low-density amorphous InGaZnO4 (5.53 g/cm³), O atom (bonded to 2 In and 2 Zn at 1.89 to 2.38 Å), pristine, quenched model 1 | r2SCAN with semicore states (remark: such values missed their lab check; a learned potential made the glass; the sign means little, as η is near 1) | ¹⁷O quadrupolar coupling constant C_Q -2.11 MHz